First-principles data

## Sc6CuAl5 in Cmmm
DFT (r2SCAN) results
plasma energy ħω_p: 3.04 eV
v$_F$,rms: 3.68 ×10⁵ m/s
product of electrical resistivity ρ and carrier mean free path λ: 20.7 ×10⁻¹⁶ Ω m²
minimum unscreened plasma frequency: 2.98 eV
largest principal value of ω$_p$: 3.15 eV
electrical resistivity times electron mean free path (ρ·λ) for transport along the best axis: 18.9 ×10⁻¹⁶ Ω m²

## C$_{10}$H$_6$I$_2$ in Cc
DFT (r2SCAN) results
E$_g$ (r2SCAN, no SOC): 1.50 eV

## Cs5PaF9 in Cmc21
DFT (r2SCAN) results
net magnetization: 0.1 Bohr magnetons per atom

## CaAu$_2$GeS$_4$ in I222
r2SCAN+rVV10 results
in-plane electron effective mass: 0.25 m₀
density of states effective mass for electrons: 0.33 m₀
effective conduction band density of states (300 K): 4.7e+18 cm⁻³
energy difference between the first and second conduction bands: 1.40 eV
m$_h$: 0.55 m₀
in-plane hole mass: 0.60 m₀